UNiP$_{2}$ [P4/nmm]
functional: AM05
net magnetic moment μ: 0.3 μ_B/atom

V$_{4}$Cd$_{5}$O$_{12}$ [C2/c]
functional: r2SCAN+rVV10
net magnetic moment μ: 0.3 μ_B/atom

Pt$_{4}$FeZn$_{3}$ [I4/mmm]
functional: rMS-RPBEl
net magnetic moment μ: 0.5 μ_B/atom

ScTiMn$_{4}$ [P4/mmm]
functional: LDA
net magnetic moment μ: 0.0 μ_B/atom